{"compound": "O5Sn2Sr", "space_group": "No. 15", "method": "r2SCAN", "average volume per atom [Å³ per atom]": 14.7}
{"compound": "N4NbSc3", "space_group": "No. 164", "method": "r2SCAN", "average volume per atom [Å³ per atom]": 11.2}
{"compound": "MgHfAl", "space_group": "Cmcm", "method": "r2SCAN", "average volume per atom [Å³ per atom]": 20.1}
{"compound": "InN5Zr3", "space_group": "No. 63", "method": "r2SCAN", "average volume per atom [Å³ per atom]": 12.4}
{"compound": "CsI2Rb2", "space_group": "No. 129", "method": "rev-vdW-DF2", "average volume per atom [Å³ per atom]": 61.6}
{"compound": "GaSiO2", "space_group": "Amm2", "method": "r2SCAN", "average volume per atom [Å³ per atom]": 16.4}
{"compound": "HfTe4", "space_group": "No. 72", "method": "rev-vdW-DF2", "average volume per atom [Å³ per atom]": 33.1}
{"compound": "Al3Sn2F17", "space_group": "C2/m", "method": "r2SCAN", "average volume per atom [Å³ per atom]": 11.6}